DFT results

formula; symmetry; case; measured; method; remark; result
Hf5Ge4; Pnma; (101) surface; -; DFT-r2SCAN; -; surface energy 1.7 J/m2
ScZr₅ZnSb; No. 5; -; -; r²SCAN+rVV10; -; "shear modulus 40 GPa; Young's modulus 105 GPa"
Cs₂NaYI₆; No. 14; -; -; r²SCAN+U ΔSCF, scaled to measurement; -; estimated energy of Ce³⁺'s lowest 4f-5d absorption 3.20 eV
Mg₂TaRu; No. 129; -; -; DFT-r2SCAN; -; "density 7.56 g/cm³; energy above competing phases -12 meV/atom; cohesive energy 4.68 eV/atom; states at Fermi level 0.37 per eV per atom"
FeWO₄; No. 65; -; -; r²SCAN+U; -; theoretical band gap 1.0 eV
NiGa₂Se₄; No. 164; scheme: MBD-FI, parts: layers; -; HSE06+TS (on r²SCAN+rVV10's structures); -; exfoliation energy in HSE06+TS 20.8 meV/Å²
Ca3Mn3SnO8; R-3m; -; -; DFT-HSE06; -; "largest atomic moment 4.33 μB; magnetisation 0.00 T; lead of parallel spins over the best other order -16 meV per magnetic atom"
RbW5ReAsTe7; P1; (001) surface; -; DFT-r2SCAN; on the Rb side of (001), next to Re; "barrier to splitting gaseous CH4 in r2SCAN 0.69 eV; barrier to splitting adsorbed CH4 in r2SCAN 0.80 eV; transition-state energy for splitting CH4 in r2SCAN 0.69 eV"
SrSn₃O₄; No. 190; -; -; DFT-HSE06; -; formation energy -1.7 eV/atom
UB₂C; No. 166; -; -; DFT-r2SCAN; -; volume 11 Å³/atom
VO₂F; No. 19; -; -; r²SCAN+rVV10; -; "shear modulus 51 GPa; Young's modulus 111 GPa"
ScTa₂O₅N; No. 14; -; -; DFT-HSE06; -; volume 11 Å³/atom
K2Zn3H8; Pc; -; -; DFT-r2SCAN; -; "density 2.48 g/cm³; energy above competing phases 25 meV/atom; cohesive energy 2.07 eV/atom"
ordered Ca₂Ga₂AlO₇; No. 8; -; -; DFT-HSE06; -; "theoretical least direct gap 4.72 eV; theoretical band gap with spin-orbit coupling 4.68 eV; density 3.25 g/cm³; energy above competing phases 23 meV/atom"
Rb₂BeSiS₄; No. 15; -; -; DFT-r2SCAN; -; bulk modulus 32 GPa
Cs5Mo4AsO16; P1; -; -; DFT-r2SCAN; -; "density 4.02 g/cm³; energy above competing phases 50 meV/atom; cohesive energy 4.97 eV/atom"
ceria (CeO2); Fm-3m; -; density = 7.3 g/cm³ (given as specific gravity); r²SCAN+U; -; density 7.11 g/cm³
CaZn₃Al₂; No. 191; neutral vacancy on the Zn sublattice; -; DFT-r2SCAN; -; change of the net moment by a vacancy 0.00 μB
Ba₃TeO₆; No. 148; -; -; DFT-HSE06; -; theoretical least direct gap 4.49 eV
double perovskite Y₂CoMnO₆; -; -; -; HSE06, of the electrons alone, at long wavelengths; -; "refractive index 2.298; birefringence 0.058"
CuGeAsTe; No. 12; (0 0 1)-oriented surface; -; the study of adsorption in HSE06 (starting from r²SCAN's structures); -; "adsorption energy of COOH by HSE06 -0.62 eV; adsorption energy of HCOO by HSE06 -0.55 eV; adsorption energy of COOH less that of HCOO by HSE06 -0.08 eV"
Ta₆CN₂; No. 162; copper dissolved at low concentration; -; DFT-r2SCAN; -; "heat of solution of Cu 2.58 eV; heat of solution of Cu at saturation 2.58 eV; change of volume by one atom of Cu -1.7 Å³; excess of the heat at saturation over that from the element 0.00 eV"
2H-TaS₂; No. 194; -; -; r²SCAN+rVV10; -; "barrier to sliding 2.02 meV/Å²; barrier to sliding, at the harder gap if there are two 2.02 meV/Å²"
Ta₄Se₂S₅; No. 146; -; -; r²SCAN+rVV10; -; volume 19 Å³/atom